Computed values

compound	symmetry	theory	electron effective mass [mₑ]
HfZr2S3Se3	P3m1, trigonal	rev-vdW-DF2	0.52